Simulation summary

| formula | symmetry | system | functional | result |
|---|---|---|---|---|
| CoPdSi | No. 129 | - | PBEsol+DMFT | largest lasting moment of a d shell in the paramagnet 0.157 μB; largest instantaneous moment of a d shell 1.373 μB; mass enhancement of the quasiparticles 1.334 |
| Nb2Fe3Co | No. 194 | at p = 12 GPa | PBEsol+DMFT | largest lasting moment of a d shell in the paramagnet 0.495 μB; largest instantaneous moment of a d shell 1.843 μB; mass enhancement of the quasiparticles 1.510 |
| FeIrNiGa | No. 216 | - | PBEsol+DMFT | largest lasting moment of a d shell in the paramagnet 2.686 μB; largest instantaneous moment of a d shell 2.864 μB |
| Ru2CoPt4Cu | No. 123 | -1% biaxial strain parallel to (001) | PBEsol+DMFT | largest lasting moment of a d shell in the paramagnet 1.247 μB; largest instantaneous moment of a d shell 1.798 μB; mass enhancement of the quasiparticles 1.989 |
| IrRh2Fe3Pd2 | No. 69 | - | PBEsol+DMFT | largest lasting moment of a d shell in the paramagnet 2.657 μB; largest instantaneous moment of a d shell 2.844 μB |
| Mn2ZnGa | No. 139 | - | PBEsol+DMFT | largest lasting moment of a d shell in the paramagnet 2.221 μB; largest instantaneous moment of a d shell 2.795 μB |
| WMo2VO8 | No. 10 | - | PBEsol+DMFT | largest lasting moment of a d shell in the paramagnet 1.615 μB; largest instantaneous moment of a d shell 2.152 μB |
| cobalt mononitride | No. 186 | - | PBEsol+DMFT | largest lasting moment of a d shell in the paramagnet 0.302 μB; largest instantaneous moment of a d shell 1.643 μB; mass enhancement of the quasiparticles 1.484 |
| Rb2PdNiH6 | P-3m1 | - | PBEsol+DMFT | largest lasting moment of a d shell in the paramagnet 0.043 μB; largest instantaneous moment of a d shell 0.973 μB |
| Mo2Re2FeCoGa2 | No. 115 | - | PBEsol+DMFT | largest lasting moment of a d shell in the paramagnet 0.574 μB; largest instantaneous moment of a d shell 1.889 μB; mass enhancement of the quasiparticles 1.522 |
| Hf2VSe4Te2 | No. 12 | at p = 1.5 GPa | PBEsol+DMFT | largest lasting moment of a d shell in the paramagnet 1.765 μB; largest instantaneous moment of a d shell 2.331 μB; mass enhancement of the quasiparticles 2.520 |
| Mn5Te4 | No. 87 | - | PBEsol+DMFT | largest lasting moment of a d shell in the paramagnet 2.283 μB; largest instantaneous moment of a d shell 2.867 μB |